Computed values

Crystal & System & Functional & Remark & Quadrupole coupling C_Q of ¹⁷O [MHz] \\
\hline
a-In-Ga-O (cation ratio In:Ga = 1:2) & O atom (bonded to 1 In and 2 Ga at 1.87 to 2.21 Å), defect-free, quenched sample 2 & HSE06 on r2SCAN geometries & such values missed their lab check; a learned potential made the glass & 4.40 \\